* amorphous 3:2:1 indium-gallium-zinc oxide, In atom (bonded to 5 O at 2.09 to 2.21 Å), defect-free, melt-quenched sample 8: r²SCAN with semicore states (remark: such values missed their lab check, which had only other elements; a learned potential made the glass) QCC C_Q for In-115 -134 MHz
* 4-atom iron nucleus on the clean TaC(100) surface, most stable cluster geometry obtained, surface reaction not included: RPBE (remark: the same calculation in r2SCAN+rVV10 missed its lab check) −E_form per atom of the adsorbed cluster, relative to isolated adatoms (positive = stable) 0.78 eV, E_(N−1) + E1 − EN (adsorbed clusters and isolated adatom) 1.36 eV, ΔE per atom relative to bulk metal 0.88 eV, E_bind per atom, free-atom reference (positive = stable) 3.39 eV, energy to split into supported clusters of 2 and 2 atoms 1.28 eV